Task: estimate the r2SCAN+SOC result for an Ir2LaGeP(100) slab [No. 129] (8.3 Å thick).
Answer: WF 3.91 eV

Task: estimate the PBEsol result for BaTeSe2 [No. 99].
Answer: formation energy from the elements -1.07 eV/atom

Task: estimate the r2SCAN+rVV10 result for a neutral Cl monovacancy (2-fold site) in a sheet of ZnLiCl3 (40-atom supercell) (remark: doubtful).
Answer: theoretical maximum gap around the Fermi energy 1.915 eV

Task: estimate the SCAN+rVV10 result for Se substituting for Br in a sheet of LaBr2 (1 in 24) (remark: doubtful: it includes the strain energy of another functional's geometry).
Answer: substitution energy E_sub 0.06 eV

Task: estimate the r2SCAN result for Au substituting for Zn in Cu4Zn4Al [I4/mmm] (1 in 12).
Answer: mean density of states in a window of roughly ±0.4 eV centred on EF 0.237 states/eV per atom

Task: estimate the HISS result for a Nb2MgS4(100) slab [No. 58] (5.7 Å thick).
Answer: E_vac − E_VBM 4.49 eV

Q: What does PBEsol give for a GaHf2N(11-20) slab [No. 166] (4.8 Å thick)?
A: The surface energy γ is 2.11 J m⁻².

Task: estimate the PBEsol result for MnCuCs2Cl6 [No. 139].
Answer: Voigt–Reuss–Hill shear modulus 11.76 GPa, VRH Young's modulus 28.37 GPa, C11 27.99 GPa, C12 5.53 GPa, C13 9.70 GPa and C33 44.19 GPa

Q: What does HSE06 give for a neutral Ca vacancy in Sr2CaSnTe4 [P2/m] (32-atom cell, from the pure elements) (remark: doubtful: it includes the strain energy of another functional's geometry)?
A: The energy of formation is 5.82 eV.

Task: estimate the rev-vdW-DF2 result for ZrSnPtSe6 [Cm].
Answer: reciprocal of the direction-averaged inverse hole effective mass 0.347 m_0

Task: estimate the PET-MAD-S 1.6 (machine-learned potential) result for In substituting for Ge (site 3 of 4) in Ge7Si3 [I-4m2] (1 in 21).
Answer: substitution energy E_sub 0.43 eV

Q: What does optPBE-vdW give for GaMn8Ge3 [No. 38] (remark: doubtful: it includes the strain energy of another functional's geometry)?
A: The mixing enthalpy with respect to I4/mmm Mn2Ge and I4/mmm Mn2Ga is 9.107 meV per atom.

Task: estimate the r2SCAN result for a CsCl-type TlLa(110) slab [No. 221] (13.9 Å thick).
Answer: WF 3.14 eV

Q: What does r2SCAN give for a neutral Sb self-interstitial in SnAlZr10Sb4 [No. 5] (32-atom simulation cell, with respect to the elemental phases)?
A: The energy of formation is 3.28 eV.

Task: estimate the PBEsol result for neutral H at an interstitial site in TlSe-type InKS2 [No. 140] (32-atom simulation cell, with respect to the elemental phases).
Answer: energy of formation 1.86 eV

Q: What does SOGGA give for a (100) film of TiAu (about 14 Å thick)?
A: The total magnetic moment per atom is 0.33 μ_B/atom.

Task: estimate the TM result for an AuPt5(110) slab [No. 123] (9.9 Å thick).
Answer: WF 5.62 eV

Task: estimate the PBEsol result for Na8Mo2N4SO3 [P1] (remark: doubtful).
Answer: reciprocal of the direction-averaged inverse hole effective mass 6.668 m_0

Q: What does HSE12s give for a TiWHf2C4(11-20) slab [No. 160] (7.9 Å thick)?
A: The theoretical Eg is 0.00 eV.

Task: estimate the BLYP result for Ni2La2GeSi [No. 187].
Answer: mean density of states in a window of roughly ±0.4 eV centred on EF 0.904 states/eV per atom

Q: What does HSEsol give for a ZnHg2Cd2S5(100) slab [No. 119] (4.0 Å thick)?
A: The electron affinity χ is 3.69 eV.

Task: estimate the PBEsol result for the (100) surface of RhAg2F8 [C2/m] (9.6 Å film).
Answer: surface energy γ 0.21 J m⁻²

Q: What does WC give for a neutral B-on-Ga antisite in YRu2Ga2B [P4/mmm] (24-atom cell)?
A: The mean density of states in a window of roughly ±0.4 eV centred on EF is 0.356 states/eV per atom.

Q: What does AM05 give for a Si dopant on an As site in ZnCsAs [No. 12] (1-in-12 replacement) (remark: doubtful: it includes the strain energy of another functional's geometry)?
A: The substitution energy E_sub is 1.89 eV.

Q: What does HSEsol+SOC give for a SiGe(001) slab [No. 51] (16.6-Å-thick slab passivated with hydrogen)?
A: The E_vac − E_VBM is 4.83 eV.

Task: estimate the r2SCAN result for an Au2Ba8P(010) slab [No. 12] (9.9 Å thick).
Answer: average distance from each atom to its closest neighbor 3.202 angstrom, distance between the top and bottom atomic planes of the slab 9.267 angstrom and separation of the closest pair of atoms 3.069 angstrom

Q: What does r2SCAN give for a neutral Ti interstitial in TiPt5P [P4/mmm] (28-atom cell, from the pure elements)?
A: The energy of formation is 2.35 eV.

Q: What does PBEsol give for a Zr dopant on a La site in Ni3RuLa2 [No. 166] (1-in-8 replacement)?
A: The substitution energy E_sub is -0.10 eV.

Q: What does PBEsol give for a Cu2BaTe2(010) slab [No. 62] (4.4 Å thick)?
A: The E_vac − E_VBM is 3.85 eV.

Task: estimate the HSE06 result for a neutral Ag monovacancy (site 1 of 3) in SnAg5Se6 [No. 12] (36-atom supercell).
Answer: mean density of states in a window of roughly ±0.4 eV centred on EF 0.330 states/eV per atom

Q: What does r2SCAN give for a Sb dopant on a S site in Zn4SSe3 [No. 215] (1-in-4 replacement)?
A: The theoretical maximum gap around the Fermi energy is 1.587 eV and the theoretical gap between the highest occupied and lowest unoccupied levels is 0.000 eV.

Task: estimate the HSEsol result for a MoW4Nb3(110) slab [No. 99] (11.2 Å thick).
Answer: WF 4.78 eV